Computed values

Ru8Si (space group I4/mmm, No. 139)
functional: r²SCAN
lattice parameter along the a axis: 8.014 Å
length of lattice vector c: 3.776 Å
density: 11.46 g/cm3
mean nearest-neighbour distance: 2.613 Å
shortest Ru nearest-neighbour distance: 2.597 Å
largest Ru–ligand distance in the first coordination shell: 2.736 Å

Sc2CuInO5 (space group P3m1, No. 156), 9 GPa
functional: r²SCAN
lattice parameter along the a axis: 3.220 Å
length of lattice vector c: 11.29 Å
density: 5.704 g/cm3
mean nearest-neighbour distance: 2.072 Å
shortest O nearest-neighbour distance: 1.949 Å
largest O–ligand distance in the first coordination shell: 2.382 Å